Computed values

Task: estimate the result of a mean-field microkinetic model on optB88-vdW//rev-vdW-DF2 (worse than guessing on published processes) for thermal ALD cycle RuF₅/purge/NH₃/purge/H₂/purge for Ru growth on Ru(0001) (doses: 10 Pa for 2 s then 100 Pa for 10 s then 100 Pa for 10 s, with 5 s purges) (remark: this model missed its lab check; no growth of Ru; that may be false, as this functional puts deposition too far uphill; a gap in growth may be false, as a full layer can jam in the model).
Answer: net Ru gain per ALD cycle at a substrate temperature of 300 °C 0.031 atoms/nm²

Q: What does a mean-field microkinetic model on rev-vdW-DF2 (worse than guessing on published processes) give for thermal ALD of RuSi on Ru/Si-terminated CsCl-type RuSi(110) from Ru(acac)2(CO)2, then SiCl4, then H2 (doses: 10 Pa for 2 s then 100 Pa for 10 s then 100 Pa for 10 s, with 5 s purges, acac: acetylacetonate) (remark: this model missed its lab check; the model has no sink for the precursor's carbon, so any that stays limits growth; some by-products' volatility is assumed; saturation is unsure, as dense layers rebuild the surface; no growth of RuSi, with solid SiO2 favoured; that may be false, as this functional puts deposition too far uphill)?
A: The net Ru gain per ALD cycle at a substrate temperature of 200 °C is 0.012 atoms/nm² and the net Si gain per ALD cycle at a substrate temperature of 200 °C is 0.018 atoms/nm².